We ran r²SCAN+rVV10 with PBEsol's Born charges and ε∞ on a CaTiO3-based perovskite alloy with 1 Zn on the Ti sublattice and 2 La on the Ca sublattice per 8 formula units (lowest-energy configuration found, zero stress, space group P1, pseudocubic axes a ≤ b ≤ c, single-domain response at 0 K and constant strain) (remark: this method missed its lab check; the perovskite cell's tilts and polarity may come from its cation order; the cell is polar, so this may be a frozen ferroelectric's response; r2SCAN+rVV10 overestimates undoped CaTiO3's permittivity) and found that its a-axis large-signal dielectric constant κ for a ±1 MV/cm field swing is 127, its a-axis polarisation induced by a field of 1 MV/cm in the less polarisable sense is 11.17 μC cm⁻², its volumetric energy density on charging to 1 MV cm⁻¹ in the dielectrically stiffer sense along a is 4.88 J/cm³, its induced polarization along the a axis at 1 MV/cm for the softer field polarity is 11.22 μC cm⁻² and its energy storage density (ESD) at 1 MV/cm in the softer of the ±a directions is 4.72 J/cm³.
When Si in place of C close to the boundary between the Al2O3 film and the 4H-SiC(0001) substrate (0.5 Å into the 4H-SiC from interface 2, the C face, (000-1), of 4H-SiC against Al2O3, at a site bonded to 1 O + 3 Si, Fermi level at the VBM of 4H-SiC, against Si and graphite) is calculated with HSE06 (remark: one site in one model; involves a charge that breaks a bond of the interface's own; not checked against measurements), the ΔEf, charge state -2 is 4.08 eV.
When F on O's site next to Mg on Zr's site in monoclinic ZrO2 (P21/c) (charge 0, spin 1/2, on the O site with 3 Zr at a mean 2.09 Å, about C1 symmetry, nucleus: O with 2 Zr at 2.01 to 2.02 Å and 1 Mg at 2.15 Å, 2.73 Å from the atom with the most spin) is calculated with r²SCAN on HSE06 geometries (remark: this charge is never the stable one; in a test radical the isotropic part was over 25% off the all-electron value), the isotropic ¹⁷O HFCC is -9.19 MHz and the anisotropic ¹⁷O hyperfine coupling constant b (A∥ = a + 2b) is -8.95 MHz.
When the aqueous cleavage of the Ge-H bond of GeH2(SiH3)-H (a cluster model of SiGe) by HF2⁻ with NH4⁺ (3 further explicit waters, etchant at 1 mol/L, its parts already together, direct path with no adduct) is calculated with ωB97M-V/C-PCM//B3LYP-D4 (remark: this method missed its lab check; ωB97M-V's barriers for Ge and SiGe are far above those from measured etch rates), the free energy of activation ΔG_act (25 °C, max. rise from reactants or any prior minimum) is 134.2 kJ/mol and the log10 k (Eyring, per bond, k in s⁻¹, 25 °C, 1 M preassociated etchant) is -10.7.
We ran PBEsol ΔSCF on r²SCAN geometries on La on the Hf site adjacent to the O vacancy in ordered Hf0.5Zr0.5O2 (Pc) (polar orthorhombic phase, Hf and Zr in alternate (001) planes, charge -1, on the O site with 2 Hf at 2.04 to 2.13 Å and 1 Zr at 2.17 Å, atom: Hf with 6 O at 2.03 to 2.24 Å, 2.2 Å from the defect) (remark: such values missed their lab check, which had only other elements; the frozen core may make Hf's shifts 10 to 20% too large) and found that its Hf 4f binding energy shift with respect to the pristine bulk is -0.68 eV.
When the etch step *RhF3 + *F → RhF4(g) (the Rh is an adatom, and takes F from the terrace) on Rh(111) with a terrace F density of 1.0 per nm² (0.99 nm² surface cell) is calculated with r²SCAN+rVV10 (remark: r2SCAN+rVV10's magnetism here may be an artefact), the interatomic Rh-F distance in the activated complex (bond made by the reaction) is 2.60 Å, the Rh-F distance at the transition state, a bond that the reaction breaks, shorter of two is 2.79 Å, the Rh–F distance at the saddle point, longer of two bonds broken by the reaction is 4.89 Å and the minimum possible magnitude of the TS imaginary frequency is 158 cm⁻¹.
When an O atom (bonded to 4 In; 3.99 Å from the defect) at an O vacancy holding one H (charge -1; as H on metal; the missing O was bonded to 3 In; nearest metals In at 1.9 Å, In at 2.0 Å, In at 3.4 Å, In at 3.5 Å and Zn at 3.5 Å) in a-InZnO (In:Zn = 5:1) is calculated with r2SCAN (remark: such values missed their lab check; a learned potential made the glass; it may ionize in a larger cell; metals trap two of the electrons, and in HSE06 such forms are almost never as stable as charge +1), the nuclear quadrupole coupling constant C_Q of ¹⁷O is 0.83 MHz and the η (EFG) is 0.84.
When O in an interstitial position in wurtzite aluminium nitride (P63mc) (total magnetic moment 1 μB for q = +1 and 0 μB for q = 0) is calculated with HISS (remark: the same atoms are lower as another defect; such values missed their lab check), the vertical photoluminescence energy for electron capture at charge +1 is 3.67 eV and the vertical optical transition energy for hole ionization at q = +1 is 2.94 eV.
We ran optB88-vdW//rev-vdW-DF2 on the reaction WCl6(g) + 3/2 N2H4(g) → W(s) + 3/2 N2(g) + 6 HCl(g) (remark: this method missed its lab check, putting depositions too far uphill) and found that its reaction energy from total electronic energies is 1.18 eV, its free energy of reaction, ΔGr, at 200 °C and a partial pressure of 1 bar for each gas is -2.90 eV, its free energy of reaction, ΔGr, at 300 °C and a partial pressure of 1 bar for each gas is -3.60 eV and its free energy of reaction, ΔGr, at 400 °C and a partial pressure of 1 bar for each gas is -4.30 eV.
We ran HISS on Re on the Ti site in rutile (titanium(IV) oxide) (total magnetic moment 3 μB for q = 0 and 4 μB for q = -1) (remark: the spin is unsure; depends on the cell's size; such values missed their lab check) and found that its structural relaxation energy of the q = 0 state from the atomic positions of the q = -1 state is 1.09 eV, its Huang-Rhys parameter for charge state 0, from the relaxed geometry of charge state -1 is 16, its accepting-mode phonon energy ħΩ for charge state 0, along the 0/-1 configuration coordinate is 64 meV and its accepting-mode phonon energy ħΩ for charge state -1, along the 0/-1 configuration coordinate is 60 meV.
When an adatom of Ni on the Se face on free-standing monolayer WSSe (Janus 2H) is calculated with r²SCAN+rVV10 (remark: not checked against measurements), the defect formation energy in the neutral charge state, with the Ni chemical potential set by fcc Ni is 2.36 eV.
We ran r²SCAN + harmonic transition-state theory on N hopping between interstitial positions in tungsten silicide (WSi2) (I4/mmm) ((001) in-plane, fastest direction overall, N2 gas at 1 bar, extrapolated from infinite dilution assuming no compound forms) (remark: not checked against measurements) and found that its log10 P (permeability in atoms/m/s, T = 100 °C) is -38.1, its log10 P (permeability in atoms/m/s, T = 400 °C) is -13.2 and its log10 P (permeability in atoms/m/s, T = 800 °C) is -1.6.
When ligand dissociation over Al-terminated NiAl(100) (*Ni(CH3CH(CH3)NC(CH3)NC(CH3)CH3) → *Ni + *CH3CH(CH3)NC(CH3)NC(CH3)CH3) is calculated with harmonic transition-state theory on RPBE//rev-vdW-DF2 (remark: an earlier saddle may be higher), the log10 of the forward rate coefficient in s⁻¹ at 200 °C is -0.2, the log10 of the forward rate coefficient in s⁻¹ at 300 °C is 2.0, the log10 of the forward rate coefficient in s⁻¹ at 400 °C is 3.5 and the base-10 logarithm of the per-site reverse rate constant in s⁻¹ at 300 °C and unit coverages is -0.1.
We ran r²SCAN+rVV10 on the band of the umbrella of CH3 bonded to O (3 modes per cell) at the reacting site after the step O-H* + Si(nPr)(OMe)3 → O-Si(OMe)3* + C3H8 on alpha-cristobalite SiO2 (101) surface carrying 4.9 × 10¹⁴ single silanols/cm² (cell area 1.6 nm²) (remark: not checked against measurements; the product may have lower forms) and found that its IIR per cell (E ⊥ surface) is 0.7 km/mol.
We ran r2SCAN on C on As's site next to interstitial Li in zinc-blende GaAs (F-43m) (charge 0, C3v symmetry, local vibrational mode: the 2nd highest of 4, 2-fold degenerate) and found that its ω_harm is 518 cm⁻¹, its vibrational wavenumber in the harmonic approximation using a cell with 64 sites and a single k point is 534 cm⁻¹ and its harmonic vibrational wavenumber after ¹²C → ¹³C isotopic substitution of the defect's C is 499 cm⁻¹.
We ran harmonic transition-state theory on RPBE//rev-vdW-DF2 on the decomposition of chemisorbed or physisorbed Al(CH3)3F to surface-bound Al(CH3)3 and F on Al/Ru-terminated RuAl(110) (remark: only an estimate, as no saddle converged) and found that its base-10 logarithm of the per-site reverse rate constant in s⁻¹ at 300 °C and unit coverages is 9.9.
When Ge on the Si site adjacent to P on the Si site in β-trisilicon tetranitride (P63/m) (charge 0, spin 1/2, about C1 symmetry, nucleus: N with 2 Si at 1.70 to 1.71 Å and 1 Ge at 1.86 Å, 1.86 Å from the atom with the most spin) is calculated with DD-PBE0 on HSE06 geometries (remark: this charge is never the stable one), the isotropic hyperfine parameter A_iso of ¹⁴N is 15.4 MHz, the dipolar hyperfine coupling T of ¹⁴N (A∥ = A_iso + 2T) is 1.39 MHz, the ¹⁴N nuclear quadrupole coupling constant is -2.49 MHz and the atomic spin population (Voronoi partitioning) is 0.030 electrons.
When the ligand transfer F* + SiCl3(CH3) → Cl* + SiFCl2(CH3), which hands Cl to a top Li atom (originally bonded to 5 F) on LiF(100) (1.18 nm² cell) is calculated with r²SCAN+rVV10 (remark: not checked against measurements), the adsorption energy of the unreacted molecule (negative = exothermic) is -0.40 eV, the final-state energy before desorption, relative to the separated reactants is 0.52 eV and the reaction energy ΔE = E(separated products) − E(separated reactants), lowest-energy surface structure found is -0.23 eV.
When tin(IV) oxide (SnO2) (P42/mnm) (rutile-type, [001] shear of (110) planes, otherwise stress-free) is calculated with PBEsol (remark: the same calculation in r2SCAN missed its lab check), the ideal shear strength (ISS) taken as the first peak in true stress is 18.6 GPa.
We ran rev-vdW-DF2 on the elementary step H2O* → OH* + H* over Mo(321) in the presence of 1.2 adsorbed PhEt molecules per nm² (1.67 nm² cell, PhEt: ethylbenzene) (remark: this method missed its lab check on clean surfaces' barriers) and found that its transition-state energy relative to the adsorbed reactant is 0.43 eV and its reverse activation barrier from the separately adsorbed products is 2.17 eV.
We ran r²SCAN ΔSCF on HSE06 geometries on an O atom (bonded to 2 Ge at 1.75 to 1.76 Å with an angle of 121°; 2.1 Å from the defect's centre; 0.7 Å into the amorphous GeO2 from the interface) at a Ge dangling bond (backed by two O and one Ge) with added F (charge 0; 1.7 Å into the amorphous GeO2 from the interface) in a stack of GeO2 on Ge(001) (model 2) (remark: atoms' shifts narrowly missed their lab check; one small model of the interface) and found that its ΔBE(O 1s) vs. the interior mean of defect-free amorphous GeO2 is -0.89 eV.
We ran r²SCAN molecular dynamics on a recoiling W atom in tungsten(IV) selenide (WSe2) (2H, bonded to 6 Se, 150-atom periodic cell, 0 K, lattice optimised with r2SCAN+rVV10, four-index PKA direction [-1 0.5 0.5 0.29], 24° from the closest bond, path 1.0 Å from the Se atom lying 2.3 Å ahead, ER = 35.7 eV (single run)) and found that its E_pot(t = 1056.88 fs) − E_pot(perfect crystal) is 20.21 eV and its E_pot(t = 1589.38 fs) − E_pot(perfect crystal) is 18.23 eV.
We ran RPBE//r²SCAN+rVV10 on the reaction NH2N(CH3)2(g) → NH2* + N(CH3)2* (dissociative adsorption; NH2 goes to the Sb atom and N(CH3)2 to the Ga atom) at two bonded surface atoms (bare Ga and bare Sb) on bare GaSb(110) (1.58 nm² surface cell) (remark: not checked against measurements) and found that its precursor-state adsorption energy before reaction (negative = bound) is -0.44 eV and its energy change on going from the separated reactants to the product is -0.33 eV.
When atomic I adsorbed on Si-terminated Mo3Si(110) precovered with 3.7 N(CH3)2 per nm² (1.35 nm² cell) is calculated with rev-vdW-DF2 (remark: this method missed its lab check on clean surfaces; the search may have missed a lower arrangement of the layer), the adsorption energy (negative values indicate binding) is -2.51 eV and the adsorption energy relative to that on the clean surface (positive = destabilized) is 0.05 eV.
When interstitial O near the interface of SiO2 on the polar faces of 4H-SiC (7.2 Å into the 4H-SiC from interface 1, the Si face, (0001), of 4H-SiC against SiO2, bonded to 1 C + 2 Si at charge +2, bonded to 4 Si at charge -2) is calculated with TASK (remark: one site in one model; a metastable level in HSE06; the same calculation in HSE06 missed its lab check), the thermodynamic charge-state transition energy (-1/-2) measured from the valence band top of 4H-SiC is 0.59 eV.
When a water molecule added to amorphous indium–gallium oxide (In:Ga = 3:1), either intact or as two hydroxyl groups (at a site beside a void where it rests at charge 0 as two hydroxyls, with O bonded to Ga at 2.17 Å, In at 2.21 Å, In at 2.29 Å, and O bonded to In at 2.16 Å, In at 2.19 Å, In at 2.35 Å) is calculated with DD-PBE0 (remark: a learned potential made the glass; not checked against measurements, and a related check on crystals missed; one site in one model), the total energy of the two-hydroxyl configuration minus that of the molecular configuration is -1.21 eV.
We ran r²SCAN ΔSCF on r²SCAN+rVV10 geometries on a Ge atom (in GeH3; bonded to 3 H, and to 3 Cu of the surface) of the adsorbed product of the step GeH4 → GeH3* + H* on clean Cu(111) surface (at a coverage of 1.14/nm²) (remark: its lab check passed, but had no case like this; a 3p hole stands in for the 3d one; the product may have lower forms) and found that its Ge 3d5/2 core-level binding energy (CLBE, Fermi-level reference, aligned to one measured peak) is 29.31 eV.
We ran LAK on r²SCAN geometries on an O atom (bonded to 3 Ga at 1.82 to 1.97 Å) in amorphous In-Ga-Zn oxide (In:Ga:Zn = 1:4:1) (defect-free, quenched sample 6) (remark: such values missed their lab check; a learned potential made the glass) and found that its nuclear quadrupole coupling constant C_Q of ¹⁷O is 5.05 MHz.
We ran LAK on r²SCAN geometries on an In atom (bonded to 6 O; to 5 O without the defect; 3.30 Å from the defect) at an O vacancy holding one H (charge +1; as H on metal; the missing O was bonded to 4 In; nearest metals In at 2.0 Å, In at 2.3 Å, In at 2.4 Å, In at 2.5 Å and In at 3.3 Å) in a-InGaO (In:Ga = 2:1) (remark: such values missed their lab check, which had only other elements; a learned potential made the glass; includes a lasting rearrangement of the glass) and found that its ¹¹⁵In quadrupolar coupling constant C_Q is -219 MHz.
We ran BEEF-vdW on rev-vdW-DF2 geometries on an ordered monolayer of the carboxylic acid C12H24O3 (R-COOH → RCOO* + ½ H2, R = 11-hydroxyundecyl) on bare Al(111) surface (4.84 molecules/nm², 1 per cell) (remark: this kind of calculation missed its lab check; such changes were mostly too negative; a thicker slab binds a little more weakly; its size may be too small, as electrons may leak into the layer) and found that its WF shift vs. uncoated substrate is -2.32 eV.
We ran r²SCAN+rVV10 on a ferroelectric Pca2_1 HfO2(001) film sandwiched between Ti-terminated TiN(111) electrodes under short-circuit conditions (8 cation planes thick, rock-salt TiN strained to fit the film, abrupt single-domain model, polarization counted from cubic fluorite, with 1/2 F added for each outermost cation at its top interface, polarized away from the top interface, planes counted from the interface that the polarization points away from) (remark: not checked against measurements) and found that its out-of-plane polar cation–anion displacement δz in cation plane 2 is 0.27 Å, its out-of-plane polar cation–anion displacement δz in cation plane 3 is 0.28 Å, its out-of-plane polar cation–anion displacement δz in cation plane 4 is 0.29 Å, its out-of-plane polar cation–anion displacement δz in cation plane 5 is 0.29 Å, its out-of-plane polar cation–anion displacement δz in cation plane 6 is 0.29 Å and its out-of-plane polar cation–anion displacement δz in cation plane 7 is 0.29 Å.
When Ti on the Ga site adjacent to the Ga vacancy in monoclinic gallium sesquioxide (charge +1, spin 1/2, on the Ga site with 4 O at a mean 1.84 Å and the Ga site with 4 O at a mean 1.84 Å, about C2 symmetry, nucleus: Ga with 6 O at 1.91 to 2.09 Å, 4.48 Å from the atom with the most spin, mean of 2 alike) is calculated with DD-PBE0 on HSE06 geometries (remark: the ground state is unsure; may be spin-contaminated), the nuclear quadrupole coupling constant (NQCC) of gallium-69 is -14.2 MHz and the atomic spin population (Voronoi partitioning) is 0.003 electrons.